Computed values

Calculations on Ag2ZnGeSe3S (Cm) with B3LYP yield a theoretical band gap of 1.2 eV. Calculations on BiAlScLiO₆ (R3, no. 146) (+1.5% uniaxial strain along [1-100]) with r2SCAN+SOC yield a strain energy per atom of 1.434 meV per atom and a σ_uniaxial (tensile > 0) of 2.776 GPa. Calculations on Bi₂Mg₂O₇ (C2/m, no. 12) with HSEsol yield an electron effective mass m* of 0.29 m_e. With DFT (r2SCAN), we obtain for CoTe₅ (P2/m, no. 10) (remark: doubtful) a lowest zone-center optical phonon frequency (negative if imaginary) of -32.70 1/cm. With DD-RSH-CAM, we obtain for indium antimonate (I4₁/amd, no. 141) a theoretical smallest direct gap of 3.572 eV. Calculations on AlB2-type zirconium boride (+0.5% biaxial strain in the (10-10) plane) with hybrid DFT (HSE06) yield a lowest zone-center optical phonon frequency (negative if imaginary) of 460.9 1/cm. Calculations on Au₃K₂Cs (P4/mmm, no. 123) (on the lattice of CsRb2Au3) with hybrid DFT (HSE06) yield a theoretical smallest direct gap of 1.699 eV. With DFT (r2SCAN), we obtain for SnMgBa₄ (P4/mmm, no. 123) a formation energy per atom of -0.3 eV per atom. Calculations on CdCa₄Ba (P4/mmm, no. 123) with AM05 yield a formation energy per atom of -0.1 eV per atom. With DFT (PBEsol), we obtain for GaB4As4Sb (Imm2) (on the lattice of GaB4P4Sb) (remark: without LO-TO splitting) a top zone-centre optical mode of 752 1/cm. With vdW-DF2, we obtain for YInTe₂ (R3m, no. 160) a lowest zone-center optical phonon frequency (negative if imaginary) of 41.70 1/cm. Calculations on α-oxygen (at 6 GPa) with HSE06+D3 yield an a of 5.178 angstrom, a cell length b of 2.974 angstrom, a cell length c of 3.880 angstrom, a mass per unit volume of 2.108 g/cm^3, a shortest O–neighbor distance in the first coordination shell of 1.206 angstrom and a distance from oxygen to the furthest atom in its first coordination sphere of 1.206 angstrom. Measurements on O2 (α, C2/m) at ambient pressure find a density of 1.53 g/cm³ (crystallographic). Calculations on Zn8PdPt (P4/m) with DFT (LDA) yield a theoretical band gap of 0.0 eV. Calculations on HfSi₂Ge₃N₈ (C2/m, no. 12) with DFT (PBEsol) yield a formation energy per atom of -0.6 eV per atom. With PET-OMAD-S (machine-learned potential), we obtain for Ga₄CdP₄Se (R3m, no. 160) a C44 of 33.17 GPa, a VRH Poisson's ratio of 0.273, a longitudinal wave velocity of the polycrystalline aggregate of 5.181 km/s, a v_t (polycrystal) of 2.897 km/s and a θ_D from the mean sound velocity of 345.6 K. Calculations on LiGeP (P3m1, no. 156) with PET-OMat-S+D3(BJ) (machine-learned potential) yield an atomic volume of 18 Å³ per atom.